Calculated properties

Task: estimate the DFT (r2SCAN) result for K3MgH5 in I4/mcm.
Answer: VB1–VB2 splitting 0.27 eV